- scheelite rubidium perrhenate (001) surface, 6.5 Å thin film: r²SCAN electron affinity 2.9 eV
- breyite (monocalcium silicate) (space group P-1, #2), Bi atom occupying a Ca lattice site (BiCa) (site 1 of 3), site fraction 1/6: HISS computed widest gap near the Fermi level 3.577 eV, computed gap between filled and empty levels 2.310 eV, net spin moment of the cell 1 μB, largest spin moment on one atom 0.245 μB
- LaTaO4 (lanthanum orthotantalate) (space group I4_1/a, #88), (101) face, 4.9 Å thin film: HSE06 computed band gap 5.7 eV
- Ag1 B1 Se2 (110) surface (space group I-42d, #122), 4.0 Å thin film: vdW-DF-C09 electron affinity 3.7 eV
- As1 Pd5 V1 (space group P4/mmm, #123), Ag atom occupying a Pd lattice site (Ag_{Pd}) (11-fold site), site fraction 1/20: PBEsol density of states within about 0.4 eV of the Fermi level 0.799 states/eV per atom, spin polarisation near the Fermi level 60.29 %, net spin moment of the cell 7.492 μB, largest spin moment on one atom 1.687 μB
- Mg1 Rh1 Ru1 Si1 (space group F-43m, #216): SevenNet-l3i5 (machine-learned potential) lowest optical phonon at the zone centre (negative if imaginary) 176.6 cm⁻¹
- Al3 Ga3 N7 Sc1 (space group Cm, #8): r²SCAN computed band gap 3.2 eV
- Fe4 Ni7 Pt3 (space group P4/mmm, #123), Mn atom occupying a Ni lattice site (MnNi) (site 1 of 4), dopant: Mn, 14.3%: LDA (VWN) density of states within about 0.4 eV of the Fermi level 1.192 states/eV per atom, spin polarisation near the Fermi level -19.98 %, net spin moment of the cell 15.88 μB, largest spin moment on one atom 2.639 μB